In4As3P (Pmm2), holes by HSE06 + spin-orbit coupling → (S²σ/τ)_max at T = 300 K subject to abs(S) ≥ 100 μV/K 6.2 ×10¹⁰ W/(m K² s), (S²σ/τ)_max at T = 600 K subject to abs(S) ≥ 100 μV/K 26 ×10¹⁰ W/(m K² s)
Ge2Sb2Se5 (P-3m1), hole-type charge carriers by HSE06 + spin-orbit coupling → (PF/τ)_max (300 K) 6.7 ×10¹⁰ W/(m K² s), (PF/τ)_max (600 K) 6.3 ×10¹⁰ W/(m K² s), (PF/τ)_max (900 K) 4.6 ×10¹⁰ W/(m K² s)
elpasolite Rb2KGaF6 (Fm-3m), hole-type charge carriers by HSE06 + spin-orbit coupling (remark: The holes are so heavy that they may hop rather than move in bands, which the calculation assumes) → (PF/τ)_max (300 K) 16 ×10¹⁰ W/(m K² s), (PF/τ)_max (600 K) 16 ×10¹⁰ W/(m K² s), (PF/τ)_max (900 K) 15 ×10¹⁰ W/(m K² s)
HgInPSe (R3m), hole-type charge carriers by r²SCAN + spin-orbit coupling (remark: The undoped crystal's own electrons and holes change the coefficient by 10 μV/K or more up to 10¹⁸ per cm³ at 300 K, up to 10¹⁹ at 600 K and up to 10¹⁹ at 900 K, and the second set's often at heavier doping and lower temperature too. Those values, of which some even have their sign reversed, hang on the gap, and on giving electrons and holes the same relaxation time. r2SCAN usually makes a gap too narrow. HSE06 gives these bands a gap of 0.55 eV) → (S²σ/τ)_max at T = 300 K subject to abs(S) ≥ 100 μV/K 7.2 ×10¹⁰ W/(m K² s), (S²σ/τ)_max at T = 600 K subject to abs(S) ≥ 100 μV/K 26 ×10¹⁰ W/(m K² s)
α-K2ZnBr4, electron transport by r²SCAN + spin-orbit coupling → (PF/τ)_max (300 K) 2.6 ×10¹⁰ W/(m K² s), (PF/τ)_max (600 K) 7.0 ×10¹⁰ W/(m K² s), (PF/τ)_max (900 K) 12 ×10¹⁰ W/(m K² s)
Ta2NiSe7 (C2/m), electrons by HSE06 + spin-orbit coupling → (PF/τ)_max (300 K) 2.3 ×10¹⁰ W/(m K² s), (PF/τ)_max (600 K) 5.4 ×10¹⁰ W/(m K² s), (PF/τ)_max (900 K) 7.1 ×10¹⁰ W/(m K² s)
BaSrGeO4 (P212121), hole-type charge carriers by r²SCAN + spin-orbit coupling (remark: The holes are so heavy that they may hop rather than move in bands, which the calculation assumes) → (PF/τ)_max (300 K) 11 ×10¹⁰ W/(m K² s), (PF/τ)_max (600 K) 17 ×10¹⁰ W/(m K² s), (PF/τ)_max (900 K) 19 ×10¹⁰ W/(m K² s)
ordered CdTe0.2S0.8 (I-4m2), hole-type charge carriers by r²SCAN + spin-orbit coupling (remark: The undoped crystal's own electrons and holes change the coefficient by 10 μV/K or more up to 10¹⁸ per cm³ at 900 K, and the second set's often at heavier doping and lower temperature too. Those values hang on the gap, and on giving electrons and holes the same relaxation time. r2SCAN usually makes a gap too narrow. HSE06 gives these bands a gap of 1.21 eV) → (PF/τ)_max (300 K) 27 ×10¹⁰ W/(m K² s), (PF/τ)_max (600 K) 43 ×10¹⁰ W/(m K² s), (PF/τ)_max (900 K) 53 ×10¹⁰ W/(m K² s)